Simulation summary

* SrNd₂O₄ (space group Fd3̄m), temperature: 300, mass of: Sr, mass: 200.0: Boltzmann equation in r2SCAN, with Sr's mass set to 200 coherence fraction κ_C/(κ_P + κ_C) at 300 K from r2SCAN BTE calculations with one element's mass modified 4.25 %, four-phonon contribution to the total scattering rate of heat-carrying phonons at 300 K with one element's mass modified (BTE, r2SCAN) 3.8 %, κ-weighted median phonon MFP at 300 K with mass substitution on one element (Boltzmann transport, r2SCAN meta-GGA) 128.0 nm, κ_ph,a (300 K, r2SCAN BTE, modified mass for one atomic species) 9.72 W m-1 K-1, phonon thermal conductivity along the b axis at T = 300 K from r²SCAN Boltzmann transport calculations with the mass of one atomic species modified 9.72 W m-1 K-1, lattice thermal conductivity along the c axis at 300 K (BTE, r2SCAN, one element's mass modified) 9.72 W m-1 K-1
* SrTa₂O₆ (space group Pnma), temperature: 300, mass of: Sr, mass: 20.0: Boltzmann equation in r2SCAN, with Sr's mass set to 20 coherence fraction κ_C/(κ_P + κ_C) at 300 K from r2SCAN BTE calculations with one element's mass modified 8.95 %, four-phonon contribution to the total scattering rate of heat-carrying phonons at 300 K with one element's mass modified (BTE, r2SCAN) 5.5 %, κ-weighted median phonon MFP at 300 K with mass substitution on one element (Boltzmann transport, r2SCAN meta-GGA) 22.3 nm, κ_ph,a (300 K, r2SCAN BTE, modified mass for one atomic species) 4.31 W m-1 K-1, phonon thermal conductivity along the b axis at T = 300 K from r²SCAN Boltzmann transport calculations with the mass of one atomic species modified 10.62 W m-1 K-1, lattice thermal conductivity along the c axis at 300 K (BTE, r2SCAN, one element's mass modified) 3.79 W m-1 K-1
* Mg2TeS (space group R3m), temperature: 300, grain: 20, mass of: S, mass: 127.6: Boltzmann equation in r2SCAN+rVV10, with S's mass set to 127.6 coherence fraction κ_C/(κ_P + κ_C) at 300 K from r2SCAN BTE calculations with one element's mass modified 0.53 %, four-phonon contribution to the total scattering rate of heat-carrying phonons at 300 K with one element's mass modified (BTE, r2SCAN) 15.0 %, κ-weighted median phonon MFP at 300 K with mass substitution on one element (Boltzmann transport, r2SCAN meta-GGA) 60.8 nm, κ_ph,a (300 K, r2SCAN BTE, modified mass for one atomic species) 13.04 W m-1 K-1, phonon thermal conductivity along the b axis at T = 300 K from r²SCAN Boltzmann transport calculations with the mass of one atomic species modified 13.04 W m-1 K-1, lattice thermal conductivity along the c axis at 300 K (BTE, r2SCAN, one element's mass modified) 10.78 W m-1 K-1
* ordered Sn₀.₂₅Si₀.₇₅O₂ (space group P3₂21), temperature: 300, mass of: Sn, mass: 28.1: Boltzmann equation in r2SCAN, with Sn's mass set to 28.1 coherence fraction κ_C/(κ_P + κ_C) at 300 K from r2SCAN BTE calculations with one element's mass modified 30.00 %, four-phonon contribution to the total scattering rate of heat-carrying phonons at 300 K with one element's mass modified (BTE, r2SCAN) 36.0 %, κ-weighted median phonon MFP at 300 K with mass substitution on one element (Boltzmann transport, r2SCAN meta-GGA) 13.5 nm, κ_ph,a (300 K, r2SCAN BTE, modified mass for one atomic species) 1.61 W m-1 K-1, phonon thermal conductivity along the b axis at T = 300 K from r²SCAN Boltzmann transport calculations with the mass of one atomic species modified 1.61 W m-1 K-1, lattice thermal conductivity along the c axis at 300 K (BTE, r2SCAN, one element's mass modified) 3.35 W m-1 K-1
* Sr2Hf7O16 (space group R-3), temperature: 300, mass of: Sr, mass: 137.3: Boltzmann equation in r2SCAN, with Sr's mass set to 137.3 coherence fraction κ_C/(κ_P + κ_C) at 300 K from r2SCAN BTE calculations with one element's mass modified 10.76 %, four-phonon contribution to the total scattering rate of heat-carrying phonons at 300 K with one element's mass modified (BTE, r2SCAN) 4.3 %, κ-weighted median phonon MFP at 300 K with mass substitution on one element (Boltzmann transport, r2SCAN meta-GGA) 45.3 nm, κ_ph,a (300 K, r2SCAN BTE, modified mass for one atomic species) 5.47 W m-1 K-1, phonon thermal conductivity along the b axis at T = 300 K from r²SCAN Boltzmann transport calculations with the mass of one atomic species modified 5.47 W m-1 K-1, lattice thermal conductivity along the c axis at 300 K (BTE, r2SCAN, one element's mass modified) 6.73 W m-1 K-1
* CdZnTeSe (space group R3m), temperature: 300, mass of: Cd, mass: 65.4: Boltzmann equation in r2SCAN, with Cd's mass set to 65.4 coherence fraction κ_C/(κ_P + κ_C) at 300 K from r2SCAN BTE calculations with one element's mass modified 1.00 %, four-phonon contribution to the total scattering rate of heat-carrying phonons at 300 K with one element's mass modified (BTE, r2SCAN) 18.8 %, κ-weighted median phonon MFP at 300 K with mass substitution on one element (Boltzmann transport, r2SCAN meta-GGA) 89.7 nm, κ_ph,a (300 K, r2SCAN BTE, modified mass for one atomic species) 8.68 W m-1 K-1, phonon thermal conductivity along the b axis at T = 300 K from r²SCAN Boltzmann transport calculations with the mass of one atomic species modified 8.68 W m-1 K-1, lattice thermal conductivity along the c axis at 300 K (BTE, r2SCAN, one element's mass modified) 7.43 W m-1 K-1
* Cu₂ZnSiTe₃S (space group Cm), temperature: 300, mass of: Te, mass: 79.0: Boltzmann equation in r2SCAN, with Te's mass set to 79 coherence fraction κ_C/(κ_P + κ_C) at 300 K from r2SCAN BTE calculations with one element's mass modified 1.50 %, four-phonon contribution to the total scattering rate of heat-carrying phonons at 300 K with one element's mass modified (BTE, r2SCAN) 9.5 %, κ-weighted median phonon MFP at 300 K with mass substitution on one element (Boltzmann transport, r2SCAN meta-GGA) 214.4 nm, κ_ph,a (300 K, r2SCAN BTE, modified mass for one atomic species) 5.55 W m-1 K-1, phonon thermal conductivity along the b axis at T = 300 K from r²SCAN Boltzmann transport calculations with the mass of one atomic species modified 5.88 W m-1 K-1, lattice thermal conductivity along the c axis at 300 K (BTE, r2SCAN, one element's mass modified) 5.75 W m-1 K-1
* Zn₂Ge₂AsP₃ (space group C2), temperature: 300, grain: 50, mass of: Zn, mass: 24.3: Boltzmann equation in r2SCAN+rVV10, with Zn's mass set to 24.3 coherence fraction κ_C/(κ_P + κ_C) at 300 K from r2SCAN BTE calculations with one element's mass modified 0.32 %, four-phonon contribution to the total scattering rate of heat-carrying phonons at 300 K with one element's mass modified (BTE, r2SCAN) 5.8 %, κ-weighted median phonon MFP at 300 K with mass substitution on one element (Boltzmann transport, r2SCAN meta-GGA) 305.3 nm, κ_ph,a (300 K, r2SCAN BTE, modified mass for one atomic species) 31.85 W m-1 K-1, phonon thermal conductivity along the b axis at T = 300 K from r²SCAN Boltzmann transport calculations with the mass of one atomic species modified 29.94 W m-1 K-1, lattice thermal conductivity along the c axis at 300 K (BTE, r2SCAN, one element's mass modified) 32.43 W m-1 K-1